monoclinic hafnia, complex of Lu on the Hf site and La on the Hf site, charge -1, spin 1/2, about C1 symmetry, nucleus: O with 1 O at 2.13 Å, 3 Hf at 2.19 to 2.21 Å and 1 Lu at 2.47 Å, 2.13 Å from the atom with the most spin by HSE06 (remark: this charge is never the stable one) => smallest-magnitude principal value of the ¹⁷O hyperfine tensor -6.81 MHz, principal component of A(¹⁷O) with the second-largest magnitude -7.20 MHz, ¹⁷O HFC principal value Aii (greatest in magnitude) -201 MHz, core spin-polarisation contribution to A_iso(¹⁷O) 55.4 MHz
rutile (titanium dioxide), vanadium on the Ti site, charge 0, spin 1/2, about C2v symmetry, nucleus: O with 2 Ti at 1.89 Å and 1 V at 2.16 Å, 2.16 Å from the atom with the most spin by HSE06 (remark: its structure isn't quite that of the measured centre) => smallest-magnitude principal value of the ¹⁷O hyperfine tensor -0.04 MHz, principal component of A(¹⁷O) with the second-largest magnitude 0.80 MHz, ¹⁷O HFC principal value Aii (greatest in magnitude) 1.15 MHz, core spin-polarisation contribution to A_iso(¹⁷O) -0.75 MHz
monoclinic zirconium dioxide [P2₁/c], complex of Hf on the Zr site and C on the O site, charge -1, spin 1/2, on the O site with 4 Zr at a mean 2.21 Å, about C1 symmetry, nucleus: O with 2 Zr at 2.05 to 2.06 Å and 1 Hf at 2.16 Å, 2.95 Å from the atom with the most spin by HSE06 (remark: this charge is never the stable one) => smallest-magnitude principal value of the ¹⁷O hyperfine tensor -3.39 MHz, principal component of A(¹⁷O) with the second-largest magnitude -3.48 MHz, ¹⁷O HFC principal value Aii (greatest in magnitude) -13.6 MHz, core spin-polarisation contribution to A_iso(¹⁷O) 2.61 MHz
B1 magnesium oxide, complex of the O vacancy and Ga on the Mg site, charge 0, spin 1/2, about C4v symmetry, nucleus: O with 6 Mg at 2.10 to 2.12 Å, 3.5 Å from the atom with the most spin, mean of 4 alike by HSE06 => smallest-magnitude principal value of the ¹⁷O hyperfine tensor -3.54 MHz, principal component of A(¹⁷O) with the second-largest magnitude -3.58 MHz, ¹⁷O HFC principal value Aii (greatest in magnitude) -6.33 MHz, core spin-polarisation contribution to A_iso(¹⁷O) 0.55 MHz
α-quartz SiO2 [P3221], Ge on Si's site next to Hf on Si's site, charge -1, spin 1/2, about C1 symmetry, nucleus: O with 1 Si at 1.59 Å and 1 Ge at 1.81 Å, 1.81 Å from the atom with the most spin by HSE06 (remark: a lower, rearranged state exists) => smallest-magnitude principal value of the ¹⁷O hyperfine tensor -44.9 MHz, principal component of A(¹⁷O) with the second-largest magnitude -45.1 MHz, ¹⁷O HFC principal value Aii (greatest in magnitude) -66.4 MHz, core spin-polarisation contribution to A_iso(¹⁷O) 4.69 MHz
sapphire (aluminum oxide), complex of H in an interstitial position and Hf on the Al site, charge -1, spin 1/2, about C1 symmetry, nucleus: O with 3 Al at 1.83 to 1.88 Å and 1 Hf at 2.07 Å, 2.07 Å from the atom with the most spin by HSE06 => smallest-magnitude principal value of the ¹⁷O hyperfine tensor 6.15 MHz, principal component of A(¹⁷O) with the second-largest magnitude 7.21 MHz, ¹⁷O HFC principal value Aii (greatest in magnitude) -11.0 MHz, core spin-polarisation contribution to A_iso(¹⁷O) 2.96 MHz
hafnium silicate (HfSiO₄) [I4₁/amd], complex of Y on the Hf site and Y on the Hf site, charge 0, spin 1, about C2h symmetry, nucleus: O with 1 Si at 1.60 Å and 2 Hf at 2.13 to 2.29 Å, 2.67 Å from the atom with the most spin, mean of 4 alike by HSE06 => smallest-magnitude principal value of the ¹⁷O hyperfine tensor 2.82 MHz, principal component of A(¹⁷O) with the second-largest magnitude 2.92 MHz, ¹⁷O HFC principal value Aii (greatest in magnitude) -9.70 MHz, core spin-polarisation contribution to A_iso(¹⁷O) 3.40 MHz
hexagonal lanthana [P3̄m1], complex of Y on the La site and Al on the La site, charge +1, spin 1/2, about C1 symmetry, nucleus: O with 1 O at 2.47 Å, 1 Y at 2.47 Å and 4 La at 2.58 to 3.17 Å, with the most spin by HSE06 (remark: a lower, rearranged state exists) => smallest-magnitude principal value of the ¹⁷O hyperfine tensor 71.0 MHz, principal component of A(¹⁷O) with the second-largest magnitude 71.7 MHz, ¹⁷O HFC principal value Aii (greatest in magnitude) -272 MHz, core spin-polarisation contribution to A_iso(¹⁷O) 99.1 MHz
tetragonal STO, Os on the Ti site, charge +2, spin 1, about C1 symmetry, nucleus: O with 2 Ti at 1.87 to 2.05 Å and 2 Sr at 2.69 to 2.70 Å, 4.29 Å from the atom with the most spin by HSE06 (remark: some of the distortion may be the host's own) => smallest-magnitude principal value of the ¹⁷O hyperfine tensor 0.05 MHz, principal component of A(¹⁷O) with the second-largest magnitude 0.06 MHz, ¹⁷O HFC principal value Aii (greatest in magnitude) -2.16 MHz, core spin-polarisation contribution to A_iso(¹⁷O) 0.54 MHz
wurtzite ZnO [P63mc], Ag on Zn's site next to a vacancy of O, charge +2, spin 1/2, about Cs symmetry, nucleus: O with 4 Zn at 1.96 to 1.97 Å, 5.19 Å from the atom with the most spin by HSE06 => smallest-magnitude principal value of the ¹⁷O hyperfine tensor -0.18 MHz, principal component of A(¹⁷O) with the second-largest magnitude -0.19 MHz, ¹⁷O HFC principal value Aii (greatest in magnitude) -6.08 MHz, core spin-polarisation contribution to A_iso(¹⁷O) 1.62 MHz
α-quartz GeO2 [P3121], F on O's site next to a vacancy of O, charge 0, spin 1/2, about C1 symmetry, nucleus: O with 2 Ge at 1.76 to 1.77 Å, 4.38 Å from the atom with the most spin by HSE06 (remark: this charge is never the stable one) => smallest-magnitude principal value of the ¹⁷O hyperfine tensor -65.6 MHz, principal component of A(¹⁷O) with the second-largest magnitude -65.7 MHz, ¹⁷O HFC principal value Aii (greatest in magnitude) -79.1 MHz, core spin-polarisation contribution to A_iso(¹⁷O) 2.27 MHz
HfZrO4 [Pc], Al on Zr's site next to Ga on Hf's site, polar orthorhombic phase, Hf and Zr in alternate (001) planes, charge -1, spin 1/2, about C1 symmetry, nucleus: O with 1 Al at 1.95 Å and 1 Zr at 2.42 Å, with the most spin by HSE06 (remark: this charge is never the stable one) => smallest-magnitude principal value of the ¹⁷O hyperfine tensor 76.8 MHz, principal component of A(¹⁷O) with the second-largest magnitude 77.4 MHz, ¹⁷O HFC principal value Aii (greatest in magnitude) -311 MHz, core spin-polarisation contribution to A_iso(¹⁷O) 111 MHz
cubic yttria, complex of the O vacancy and Si on the Y site, charge +2, spin 1/2, on the Y site with 6 O at a mean 2.28 Å, about C1 symmetry, nucleus: O with 4 Y at 2.19 to 2.34 Å, 2.19 Å from the atom with the most spin by HSE06 => smallest-magnitude principal value of the ¹⁷O hyperfine tensor -14.6 MHz, principal component of A(¹⁷O) with the second-largest magnitude -15.5 MHz, ¹⁷O HFC principal value Aii (greatest in magnitude) -28.9 MHz, core spin-polarisation contribution to A_iso(¹⁷O) 3.18 MHz
ZrSiO4 [I41/amd], N on O's site, charge +3, spin 1, about C1 symmetry, nucleus: O with 1 Si at 1.63 Å and 2 Zr at 2.12 to 2.35 Å, 2.7 Å from the atom with the most spin by HSE06 (remark: this charge is never the stable one; a lower, rearranged state exists) => smallest-magnitude principal value of the ¹⁷O hyperfine tensor -2.13 MHz, principal component of A(¹⁷O) with the second-largest magnitude -2.22 MHz, ¹⁷O HFC principal value Aii (greatest in magnitude) -8.95 MHz, core spin-polarisation contribution to A_iso(¹⁷O) 1.54 MHz
tetragonal rutile tin dioxide, Tc on the Sn site, charge +1, spin 1, about C2h symmetry, nucleus: O with 3 Sn at 2.05 to 2.08 Å, 3.79 Å from the atom with the most spin, mean of 4 alike by HSE06 => smallest-magnitude principal value of the ¹⁷O hyperfine tensor -3.01 MHz, principal component of A(¹⁷O) with the second-largest magnitude -3.78 MHz, ¹⁷O HFC principal value Aii (greatest in magnitude) -5.21 MHz, core spin-polarisation contribution to A_iso(¹⁷O) 0.56 MHz